Within r2SCAN+rVV10, bismuth at the selenium position (BiSe) in Ge₄Se₃S (P1̄) (alloy with ordered site occupancy, 2i crystallographic site with 3 adjacent germanium atoms, 2.57 Å away on average) is found to have a nearest-neighbour distance dNN of Bi (neighbour: Ge), charge -1 of 2.76 Å and a distance of the Bi atom from the lattice site, charge -1 of 0.18 Å.